Formula & Space group & Case & Theory & Electron affinity (EA) [eV] \\
\hline
Sr4SSe3 & P2/c & (010) surface, 8.7 Å film & r²SCAN & 1.89 \\
HgMg2Se3(010) slab & Cc & 12.7 Å thin film & MVS & 3.83 \\